| Formula | Symmetry | Method | Result |
|---|---|---|---|
| calcium orthotellurate (Ca3TeO6) | R3, No. 146 | r2SCAN+SOC | valence-band spin splitting 0.00 meV; conduction-band spin splitting 0.00 meV |
| SnCuLaS3 | P21/m, No. 11 | r²SCAN | average electron effective mass 0.98 m_e |
| calcium phosphide (Ca3P2) | P-3m1, No. 164 | r2SCAN+rVV10 shifted to the HSE06 gap | calculated absorption edge offset above Eg 0.71 eV; E_onset (direct absorption, α = 10/μm) 2.73 eV; direct absorption coefficient at 589 nm 0.00 per μm; theoretical maximum power conversion efficiency of a 0.5 μm thick solar cell from direct absorption 6.7 % |
| In2RhBa6 | P21/c, No. 14 | r²SCAN | dNN(Ba–Rh) 2.99 Å; dNN(Ba–In) 3.59 Å |
| Mg6Ca6Sr | Immm, No. 71 | r²SCAN | color coordinate L* 88; CIE 1976 a* coordinate 2; CIELAB b* 7; CIE 1976 a,b chroma 7 |
| Pb4IF7 | Cmcm | r2SCAN shifted to the HSE06 gap+SOC | E_onset (direct absorption, α = 1/μm) 3.62 eV; calculated absorption edge offset above Eg 0.20 eV; E_onset (direct absorption, α = 10/μm) 3.96 eV; direct absorption coefficient at 589 nm 0.00 per μm; theoretical maximum power conversion efficiency of a 0.5 μm thick solar cell from direct absorption 0.7 % |
| AuCuTiZr | P4mm, No. 99 | r²SCAN | g(EF) 0.60 per eV per atom |
| Co2Gd2SrO7 | P21, No. 4 | r2SCAN+U | formation energy from the elements -2.62 eV atom⁻¹ |